Ni4TiS4 (space group I-42m) / DFT (r2SCAN) / average net Bader charge per Ni atom: 0.44 e / average net Bader charge per Ti atom: 1.54 e / average net Bader charge per S atom: -0.82 e
Sc5CoAl4 (space group P4/mmm) / DFT (r2SCAN) / average net Bader charge per Sc atom: 1.33 e / average net Bader charge per Co atom: -1.60 e / average net Bader charge per Al atom: -1.26 e
Nb2Ru3Sn (space group Cmmm) / DFT (r2SCAN) / average net Bader charge per Nb atom: 1.22 e / average net Bader charge per Ru atom: -0.94 e / average net Bader charge per Sn atom: 0.38 e
ScCu6Al6 (space group Immm) / DFT (r2SCAN) / average net Bader charge per Sc atom: 1.48 e / average net Bader charge per Cu atom: -1.19 e / average net Bader charge per Al atom: 0.94 e
Sr3Ce2UP6 (space group C2/m) / r2SCAN+rVV10 / average net Bader charge per Sr atom: 1.43 e / average net Bader charge per Ce atom: 1.73 e / average net Bader charge per U atom: 1.86 e / average net Bader charge per P atom: -1.60 e
Mn2RhAu (space group Pmmm) / DFT (r2SCAN) / average net Bader charge per Mn atom: 0.82 e / average net Bader charge per Rh atom: -0.77 e / average net Bader charge per Au atom: -0.88 e
Na4MgIn3 (space group P-4m2) / DFT (r2SCAN) / average net Bader charge per Na atom: 0.77 e / average net Bader charge per Mg atom: 0.90 e / average net Bader charge per In atom: -1.32 e
Sr2Cu3AgP4 (space group P-4m2) / DFT (r2SCAN) / average net Bader charge per Sr atom: 1.42 e / average net Bader charge per Cu atom: 0.17 e / average net Bader charge per Ag atom: 0.00 e / average net Bader charge per P atom: -0.84 e
CaCoGe3 (space group Cmmm) / DFT (r2SCAN) / average net Bader charge per Ca atom: 1.39 e / average net Bader charge per Co atom: -0.43 e / average net Bader charge per Ge atom: -0.32 e
K4CePu3O12 (space group C2/m) / r2SCAN+U / average net Bader charge per K atom: 0.85 e / average net Bader charge per Ce atom: 2.40 e / average net Bader charge per Pu atom: 2.65 e / average net Bader charge per O atom: -1.15 e
Hf4IrPd3 (space group Pm) / DFT (r2SCAN) / average net Bader charge per Hf atom: 1.68 e / average net Bader charge per Ir atom: -2.16 e / average net Bader charge per Pd atom: -1.52 e
CaPaV2O8 (space group I-4m2) / DFT (r2SCAN) / average net Bader charge per Ca atom: 1.64 e / average net Bader charge per Pa atom: 2.99 e / average net Bader charge per V atom: 2.20 e / average net Bader charge per O atom: -1.13 e
Ti5Pd9P7 (space group Amm2) / DFT (r2SCAN) / average net Bader charge per Ti atom: 1.53 e / average net Bader charge per Pd atom: -0.25 e / average net Bader charge per P atom: -0.77 e
HgInS (space group C2/m) / r2SCAN+rVV10 / average net Bader charge per Hg atom: 0.02 e / average net Bader charge per In atom: 0.92 e / average net Bader charge per S atom: -0.94 e
CsHgIrF6 (space group P312) / DFT (r2SCAN) / average net Bader charge per Cs atom: 0.96 e / average net Bader charge per Hg atom: 1.21 e / average net Bader charge per Ir atom: 1.80 e / average net Bader charge per F atom: -0.66 e
BaCuFeCmO5 (space group P4mm) / r2SCAN+U / average net Bader charge per Ba atom: 1.58 e / average net Bader charge per Cu atom: 1.10 e / average net Bader charge per Fe atom: 1.78 e / average Bader charge of Cm: 2.11 e / average net Bader charge per O atom: -1.31 e